Compound  Symmetry  Case  Functional  Remark  Result  experiment
(0001)-oriented rhombohedral ScInTe3 surface  R3m  -  r²SCAN+rVV10  may be polar  surface energy 0.2 J/m2  -
SrRhZn3  P4/nmm  -  r²SCAN  -  net moment 0.0 μB/atom  -
tetragonal Al2SiTe  I-42d  -  HSE  -  theoretical least direct gap 1.58 eV  -
hexagonal Tm5Ir19P12  P-62m  -  r²SCAN  4f moments left out  net moment 0.0 μB/atom  -
hexagonal Sc2ReOs3  P63/mmc  -  r²SCAN  -  volume 17 Å³/atom  -
(010)-oriented orthorhombic Zr2ZnIn3 surface  Cmmm  -  r²SCAN  -  work function 4.0 eV  -
orthorhombic HfTi2C3  Immm  -  r²SCAN  -  volume 11 Å³/atom  -
rhombohedral Mg3NiO4  R-3m  start: r²SCAN+U  DFT (r²SCAN+U)  -  band gap of the r2SCAN+U run from which G0W0 starts 4.12 eV  -
(021)-oriented orthorhombic Na2PtS2 surface  Cmc21  -  r²SCAN+rVV10  -  surface energy 0.6 J/m2  -
(201)-oriented orthorhombic SrMgO2 surface  Pnma  -  r²SCAN  -  surface energy 1.2 J/m2  -
orthorhombic Y2Cu2O5  Pna21  -  r²SCAN+U  the magnetic order is undecided  largest atomic moment 0.67 μB; magnetisation 0.00 T; lead of parallel spins over the best other order 0.0 meV per magnetic atom  -
Ga2GeSe  I-42d  -  GGA-PBEsol  -  net moment 0.0 μB/atom  -
orthorhombic RbLi2FeO3  Cmcm  -  r²SCAN+U, by a search for non-collinear orders  -  net moment with spins free to turn 0.00 μB per formula unit  -
wolframite-type ScTaO4  -  metal: Li, role: anode  r²SCANh  -  mean voltage with Li down to 0.05 V 0.80 V; capacity for Li down to 0.05 V 462 mAh/g; change of volume with Li down to 0.05 V 52 %  -
cubic Sc4Pt7Ge6  Im-3m  -  r²SCAN  -  density 11.59 g/cm³; energy above competing phases 29 meV/atom; cohesive energy 5.59 eV/atom; states at Fermi level 0.44 per eV per atom  -
YAlO3 perovskite  -  -  G0W0 with the Bethe-Salpeter equation (from r²SCAN)  -  theoretical optical gap by G0W0 and the Bethe-Salpeter equation 7.71 eV; energy of the lowest direct exciton by G0W0 and the Bethe-Salpeter equation 7.71 eV; theoretical binding energy of the exciton that the optical gap counts 0.66 eV  -
tetragonal Ag2CdBr4  I-42m  -  r²SCAN+rVV10  -  shear modulus 3 GPa; Young's modulus 8 GPa  -
tetragonal Rb2K4Zn2O5  P42/mnm  -  r²SCAN+rVV10  -  net moment 0.0 μB/atom  -
MgTiNi  P4/nmm  -  r²SCAN  -  net moment 0.0 μB/atom  -
chalcopyrite ZnSiAs2  -  -  r²SCAN+rVV10  -  energy of formation -0.3 eV/atom  formation enthalpy -92.9 kJ/mol
(150)-oriented orthorhombic HfTi2C surface  Cmmm  -  r²SCAN  -  surface energy 2.1 J/m2  -
monoclinic CuNbO3  C2/m  -  r²SCANh  -  net moment 0.0 μB/atom  -
orthorhombic YFe4Ge2  Pnnm  -  PBEsol+DMFT at 600 K with a fixed double counting, paramagnetic  -  paramagnet's gap by DMFT 0.0 eV; mass enhancement by DMFT 3.80; electronic heat capacity coefficient γ by DMFT, per formula unit 150.5 mJ/(mol K²); largest instantaneous local moment along one axis by DMFT 2.31 μB; paramagnet's largest lasting local moment along one axis by DMFT 1.70 μB  -
cubic BaF2  Fm-3m  -  r²SCAN  -  density 4.90 g/cm³; energy above competing phases -848 meV/atom; cohesive energy 5.45 eV/atom  density 4.83 g/cm³ (cubic, 298 K), cohesive energy 366.7 kcal/mol, or 5.301 eV per atom
rhombohedral KPaAs2  R-3m  -  r²SCAN  -  net moment 0.0 μB/atom  -
(01-12)-oriented ternary skutterudite Co2Sn3Se3 surface  -  NM calculation  r²SCAN  may be polar  surface energy 1.0 J/m2  -
alpha-GeTe  R3m  -  r²SCANh  -  energy of formation 0.0 eV/atom  formation enthalpy -33.4 kJ/mol (298 K)
tetragonal Ti6Ga2N  P4/mmm  -  r²SCAN+DMFT at 600 K with a fixed double counting, paramagnetic  -  paramagnet's gap by DMFT 0.0 eV; mass enhancement by DMFT 1.27; electronic heat capacity coefficient γ by DMFT, per formula unit 30.0 mJ/(mol K²); largest instantaneous local moment along one axis by DMFT 1.62 μB; paramagnet's largest lasting local moment along one axis by DMFT 0.27 μB  -
sulvanite-type Cu3TaTe4  -  -  the RPA on a reaction (on r²SCAN's orbitals)  -  energy given off on taking up O2 by the RPA 6.67 eV per molecule  -
cubic Na6BaI8  Fm-3m  -  r²SCAN+rVV10  -  shear modulus 9 GPa; Young's modulus 23 GPa  -
MgBeSi2P4  I-4  (100) surface  r²SCAN+rVV10  -  surface energy 1.1 J/m2  -
orthorhombic NiB  Cmcm  temperature: 1400  PET-MAD corrected by r²SCAN, by classical dynamics at 300 K  -  linear thermal expansion at 300 K in dynamics under a potential corrected by DFT 12.0 10⁻⁶/K  -